Computed values

We ran HSE06-D3(BJ)//r²SCAN+rVV10 on the reaction PH3 → PH2* + H* (with the H going to the surface's O, opening one of the surface's Si-O bonds) on model SiOCH: methylated a-SiO2, 2.8 Si-CH3 nm⁻², 1.4 OH nm⁻² (1.45 nm² cell) (remark: r2SCAN+rVV10 missed its lab check on barriers; a lower path may exist; one patch of a glass that a learned potential made; the slab may have a lower form) and found that its activation barrier from the adsorbed state is 2.81 eV and its ΔETS (vs. separated reactants) is 2.30 eV.